First-principles data

Crystal, Space group, System, Functional, Remark, Vertical emission energy for radiative capture of a hole by the defect in charge state -4 [eV], "Vertical excitation energy from the VBM to the defect level, initial charge state -3 [eV]"
monoclinic hafnium oxide, "P21/c, monoclinic", "substitutional Re impurity at the Hf site, overall spin moment 0 μB when the defect charge is -3, 1 μB when it is -4, metastable arrangement when it is -3", DD-r2SCAN, one charge is never the lowest (negative U); a lower electronic state was found; the host also self-traps holes; such values missed their lab check, 3.67, 5.77